DFT results

a-InGaZnO (In:Ga:Zn = 4:2:3), O atom (neighbours Zn at 1.94 Å (which has 4 O), In at 2.05 Å (5 O), In at 2.16 Å (5 O)), quenched structure 1, no defects
functional: DFT (r2SCAN)
remark: not checked against measurements; a learned potential made the glass
initial-state ΔBE(O 1s) vs. the O mean in the defect-free film: 0.08 eV

amorphous Si3N4 with 4.3 NH2 and 4.3 NH per nm², reaction N-H* + MoO2Cl2 → N-MoO2Cl* + HCl at a full inhibitor layer of benzenethiol (bound by PhSH + NH2* → C6H5S* + NH3; 3.4 per nm²), less one molecule per cell,, 1.16 nm² cell, gas at 10 Pa
functional: transition-state theory on HSE06-D3(BJ)//r2SCAN+rVV10
remark: not checked against measurements; its edge-sharing tetrahedra may be unusually reactive; one patch of a glass that a learned potential made; other bonds change too; the slab has a lower form; with estimated vibrations
log10 of the net rate per site in s⁻¹ at 250 °C, for this reaction in the absence of competing ones: -0.7
log10 of the net rate per site in s⁻¹ at 400 °C, for this reaction in the absence of competing ones: -0.5
log10 of the net rate per site in s⁻¹ at 550 °C, for this reaction in the absence of competing ones: -0.4

C2H6 on p(2×1)-O/Mo(110), 0.5 ML O in threefold hollows, associative (non-dissociative) adsorption at 0.89 nm⁻²
functional: r2SCAN+rVV10
net Bader charge of the adsorbate: -0.01 e
change in work function on adsorption (ΔΦ): -0.27 eV

6-atom nickel nucleus on the surface of monolayer WS2, lowest-lying isomer found, unreacted with the support
functional: rev-vdW-DF2
remark: the same calculation in r2SCAN+rVV10 missed its lab check; the program warned about an electronic state
Eb = (E_slab + n E_atom − E_cluster/slab)/n: 3.32 eV

SiHF3* → SiF3* + H* on Si/Ti-terminated Ti5Si3(0001)
functional: rev-vdW-DF2
remark: the program warned about an electronic state; the barrier may be too low, as DFT didn't follow the whole path; it probably has a faster way to split
stretched Si-H bond length in the TS geometry (bond breaking): 2.49 Å
rigid-slab imaginary frequency at the first-order saddle point, given as a positive number: 327 cm⁻¹
net atomic Bader charges summed over the adsorbate in the transition state: -1.27 e
zero-point energy correction to the forward activation energy: -0.09 eV

CH3CHCH2* → CH2CHCH2* + H* on Ru(0001)
functional: optB88-vdW//rev-vdW-DF2
remark: not checked against measurements
reaction energy relative to isolated adsorbed species, without coadsorbate interactions: -0.25 eV

O interstitial in amorphous In-Ga-Zn-O (In:Ga:Zn = 1:4:1), peroxide site, bond lengths at q = 0: O–In 2.19 and 2.19 Å on one end, O–Ga 1.87 Å and O–In 2.27 Å on the other
functional: HSE06 (relaxed in HSE06)
remark: a learned potential made the glass; not checked against measurements, and a related check on crystals missed; one site in one model; includes a lasting rearrangement of the glass
(0/2-) level relative to the valence band maximum: 1.48 eV

bare Si(100) slab with p(2×2) dimer buckling, surface Si atom (bonded to 3 Si, and to Cl of the adsorbate; 0.3 Å below the adsorbate-free surface's top heavy atom; one of 2 alike) beside reacted WOCl4 (split into Cl2OW (on Si) and 2 × Cl (on Si)), surface coverage 0.85 nm⁻²
functional: HSE06 ΔSCF on r2SCAN+rVV10 geometries
remark: its lab check passed, but had no case like this; other products may be lower
Si 2p3/2 core-level binding energy (CLBE, from the surface's pre-adsorption vacuum level, aligned to one measured peak): 105.20 eV
EB(Si 2p3/2) − EB(substrate Si 2p3/2): 0.90 eV

hydroxylated MgO(111) surface with 13.1 bridging OH groups per nm², Si atom (bonded to 4 Cl, and to O of the surface) of intact adsorbed SiCl4, surface coverage 1.09 nm⁻²
functional: r2SCAN on r2SCAN+rVV10 geometries
remark: a bond of the surface opens
ground-state QTAIM charge of Si: 2.93 e
Q_Bader of Si (final state, incl. core-hole charge): 2.33 e
Bader electrons gained by the adsorbate upon core-hole creation (overestimates the charge transfer): 0.25

*MoCl2 → *MoCl + *Cl on Mo3Si(110) (Si-terminated)
functional: harmonic transition-state theory on RPBE//rev-vdW-DF2
decadic logarithm of the forward rate coefficient in s⁻¹ at 200 °C: 11.7
decadic logarithm of the forward rate coefficient in s⁻¹ at 300 °C: 11.9
decadic logarithm of the forward rate coefficient in s⁻¹ at 400 °C: 12.1
log10 of the reverse reaction rate per site in s⁻¹ at unit coverages and 300 °C: 10.8

a-InGaZnO (In:Ga:Zn = 4:1:1), H atom (of a hydroxyl; nearest O at 0.977 and 2.25 Å; its O has In at 2.17 Å (which has 5 O), In at 2.24 Å (6 O), In at 2.33 Å (6 O)) at interstitial H (charge +1; as a hydroxyl; nearest metals In at 2.5 Å, In at 2.6 Å, In at 2.8 Å, Ga at 3.1 Å and In at 3.1 Å)
functional: LAK on r2SCAN geometries
remark: such values missed their lab check, which had only other elements; a learned potential made the glass
²H quadrupole coupling C_Q (eQV_zz/h): 0.265 MHz
asymmetry parameter η of the electric field gradient tensor: 0.04

a-InGaZnO (In:Ga:Zn = 3:1:2), O atom (bonded to 3 In and 1 Zn; 3.17 Å from the defect) at interstitial H (charge -1; as H on metal; nearest metals In at 1.8 Å, In at 2.1 Å, Zn at 2.6 Å, Ga at 3.1 Å and In at 3.2 Å)
functional: DFT (r2SCAN)
remark: such values missed their lab check; a learned potential made the glass; usually not the lowest form at this charge
¹⁷O C_Q: -2.18 MHz
asymmetry parameter η of the electric field gradient tensor: 0.79

gas-phase reaction Ni(CO)4 → Ni(CO)3 + CO
functional: rev-vdW-DF2//PBE0-D3(BJ)
remark: the same calculation in ωB97M-V missed its lab check
molar enthalpy of reaction at 298 K: 120.8 kJ mol⁻¹

the gas-phase dissociation Ge(NMe2)3⁻ → Ge(NMe2)2⁻ + NMe2
functional: ωB97M-V//ωB97X-D3(BJ)
remark: not checked against measurements
energy change on dissociation at 0 K: 2.84 eV

the reaction SiCH3* → CH3* + Si* on Cu(111)
functional: rev-vdW-DF2
stretched C-Si bond length in the TS geometry (bond breaking): 2.73 Å
rigid-slab imaginary frequency at the first-order saddle point, given as a positive number: 142 cm⁻¹
net atomic Bader charges summed over the adsorbate in the transition state: 0.14 e
zero-point energy correction to the forward activation energy: -0.06 eV

complex formation in aqueous solution according to [Cu(H2O)4]⁺ + C3H10N2 ⇄ [Cu(C3H10N2)(H2O)]⁺ + 3 H2O, ligand, in any protonation state: 1,3-diaminopropane
functional: r2SCAN-D4/SMD//B3LYP-D4 with no outer waters
remark: the same calculation in ωB97M-V/SMD missed its lab check; the method's mean absolute error on like measurements is 8.8 log units
binding constant expressed as log10 K at 25 °C: 13.3

reaction SeO2(OH)⁺(g) → SeO2(g) + OH⁺(g)
functional: ωB97M-V//ωB97X-D3(BJ)
remark: not checked against measurements
energy change on dissociation at 0 K: 3.59 eV

RhCl(PF3) + N2H4 → Rh(NH2)2Cl(PF3) (gas phase, oxidative addition)
functional: CCSD(T)//ωB97X-D3(BJ)
remark: the same calculation in ωB97M-V missed its lab check on transition metals' reaction enthalpies; the path may end in a higher isomer of the product
enthalpy change from reactants to products at 298 K: -224.1 kJ mol⁻¹

formation of the WF⁺/O⁻ ion pair in electron collisions with free WOF molecules
functional: PBE0-D3(BJ)//ωB97X-D3(BJ)
remark: not checked against measurements
thermodynamic threshold energy at 0 K: 14.25 eV

unsupported 6-cation-layer (001) slab cleaved from ferroelectric o-Hf0.5Zr0.5O2 (Pca21), polar c axis, alternating Hf and Zr planes, 1×2 supercell, 3 F⁻ adsorbed on the positive surface and 3 O replaced by F on the negative surface per 53 Å² cell
functional: HSE06 on r2SCAN+rVV10 geometries
remark: not checked against measurements; it may have no barrier to the lower form; only metastable; the k-mesh can miss a band edge
ionization energy at the positive polar face: 8.23 eV
ionization potential of the negatively polarized surface: 8.34 eV
electron affinity of the positive polar surface: 2.77 eV
E_vac − E_CBM at the negative polar face: 2.88 eV
calculated band gap Eg (counting any surface states): 5.5 eV

a free-standing (0001) film of 4 cation layers cut from wurtzite (P63mc) AlN, 2×2 cell, with 3 × (OH⁻ added on the positive face and H⁺ added on the negative face) per 33 Å² cell
functional: one-shot HSE06 on r2SCAN+rVV10 orbitals and geometries
remark: not checked against measurements; rough, as the bare film leaves this phase
H2O uptake energy of the bare film, normalised to the number of charge pairs placed on its faces (negative if favourable): -3.129 eV

Heusler LiAg2In
functional: DFT (r2SCAN)
remark: not checked against measurements
Li s-orbital share of the PDOS at EF: 4 %
percentage Li p character of the projected density of states at the Fermi level: 3 %
Ag s-orbital share of the PDOS at EF: 9 %
percentage Ag p character of the projected density of states at the Fermi level: 7 %
percentage Ag d character of the projected density of states at the Fermi level: 11 %
In s-orbital share of the PDOS at EF: 7 %

isolated neutral H–La diatomic system, lowest-energy state found, with respect to the isolated atoms
functional: scalar-relativistic MP2
remark: not checked against measurements
pair interaction energy at an interatomic distance of 0.35 Å: 349.9 eV
pair interaction energy at an interatomic distance of 0.4 Å: 254.1 eV
pair interaction energy at an interatomic distance of 0.45 Å: 190.7 eV
pair interaction energy at an interatomic distance of 0.5 Å: 146.5 eV
pair interaction energy at an interatomic distance of 0.6 Å: 89.18 eV
pair interaction energy at an interatomic distance of 0.7 Å: 55.35 eV

Ga2O3 with an amorphous structure, O atom (neighbours Ga at 1.97 Å (which has 4 O), Ga at 2.00 Å (5 O), Ga at 2.03 Å (5 O), Ga at 2.24 Å (5 O)), quenched structure 2, no defects
functional: LAK ΔSCF on r2SCAN geometries
remark: not checked against measurements; a learned potential made the glass
O 1s BE shift vs. mean O BE of the defect-free film: 0.35 eV